According to LDA, a nanosheet of MoO6W (+1.6% in-plane biaxial strain) (remark: doubtful) has an electron affinity χ of 6.75 eV.